DFT results

Q: What does r2SCAN give for IrMgO₃ (R-3, no. 148)?
A: The theoretical density is 8.28 g/cm^3, the E_coh per atom is 5.08 eV atom⁻¹ and the total density of states (TDOS) at EF is 0.134 per eV per atom.

Q: What does r2SCAN give for BiSnCs (C222₁, no. 20)?
A: The theoretical density is 5.84 g/cm^3, the energy relative to competing phases is -11 meV per atom and the E_coh per atom is 2.46 eV atom⁻¹.

Q: What does r2SCAN give for AlVFe₂ (P4/mmm, no. 123)?
A: The theoretical density is 6.90 g/cm^3, the energy relative to competing phases is 64 meV per atom, the E_coh per atom is 4.60 eV atom⁻¹ and the total density of states (TDOS) at EF is 0.28 per eV per atom.

Task: estimate the r²SCAN+U result for Y3Cu3O8 (Cmc21).
Answer: theoretical density 5.15 g/cm^3

Q: What does r2SCAN give for NiPbNa₂O₄ (C2/c, no. 15)?
A: The theoretical density is 6.64 g/cm^3, the energy relative to competing phases is 53 meV per atom and the E_coh per atom is 3.99 eV atom⁻¹.

Q: What does r2SCAN give for Pt₃BaGe₂ (P6/mmm, no. 191)?
A: The theoretical density is 12.17 g/cm^3, the E_coh per atom is 5.14 eV atom⁻¹ and the total density of states (TDOS) at EF is 0.506 per eV per atom.

Q: What does r2SCAN give for PdIBr (P2₁2₁2₁, no. 19)?
A: The theoretical density is 5.49 g/cm^3, the energy relative to competing phases is 14 meV per atom and the E_coh per atom is 2.58 eV atom⁻¹.

Q: What does PBEsol give for calcium chromate(V) (C2/c, no. 15)?
A: The theoretical density is 3.66 g/cm^3, the energy relative to competing phases is 24 meV per atom and the total density of states (TDOS) at EF is 0.66 per eV per atom.